Simulation summary

MoOF4 adsorbed on Mo(110) precovered with 7.1 CH3 per nm², 1.12 nm² cell / rev-vdW-DF2 (remark: the layer rearranges into a higher form than its reference, and a lower one may exist) / d$_{min}$(Mo_ads-Mo_surf): 2.49 Å / shortest interfacial F–Mo bond, adsorbate F to surface Mo: 2.18 Å / shortest interfacial O–Mo bond, adsorbate O to surface Mo: 2.07 Å / largest Mo-F bond length inside the adsorbate: 2.10 Å / adsorbate Mo–O bond length: 2.08 Å